Q: What does GGA-PBE give for CdSnN2 (R3m)?
A: The volume is 16.3 Å³/atom.

Task: estimate the GGA-PBEsol result for Ti2VMn2Zn3 (Amm2) (+3% biaxial strain in the (001) plane) (remark: doubtful).
Answer: longest distance from Ti to its first shell of neighbours 3.095 Å and strain normal to the (001) plane -4.204 %

Task: estimate the GGA-PBE result for an atomically thin sheet of MoReSe4.
Answer: mean distance to the nearest neighbour 2.523 Å, height between the outermost atoms 3.581 Å, lattice constant a 3.243 Å, lattice constant b 5.781 Å and mean distance from the Se site to its 3 nearest neighbours 2.547 Å

Task: estimate the PET-OMat-S (machine-learned potential) result for CoCu5Sn6 (P-3m1) (remark: without LO-TO splitting).
Answer: highest zone-center phonon frequency 228 cm-1

Task: estimate the PET-MAD-S 1.6 (machine-learned potential) result for CsCl-type RuAl (+0.75% biaxial strain in the (111) plane) (remark: without LO-TO splitting).
Answer: highest zone-center phonon frequency 326 cm-1

Task: estimate the GGA-PBEsol result for HfZrO4 (Pc) (+2.25% uniaxial strain along [001]) (remark: doubtful).
Answer: hole mass (harmonic mean over directions) 2.551 m_e

Task: estimate the LDA result for wurtzite AlN (P63mc) (on the lattice of GaN).
Answer: lowest optical phonon at the zone centre (negative if imaginary) 237.1 cm⁻¹, mean electronic relative permittivity 4.633, long-wavelength refractive index (mean over directions) 2.153 and birefringence (extraordinary less ordinary index) 0.058
As measured, unstrained AlN (P63mc) has an electronic permittivity of 4.6. As measured, unstrained AlN (wurtzite, P63mc) has a refractive index of 2.15 (300 K, infrared).

Q: What does rev-vdW-DF2 give for TaReS4 (P-6m2) (at 2 GPa)?
A: The lattice constant a is 3.257 Å, the lattice constant c is 11.60 Å, the density is 7.721 g/cm³, the mean distance to the nearest neighbour is 2.428 Å and the mean distance from the Ta site to its 6 nearest neighbours is 2.458 Å.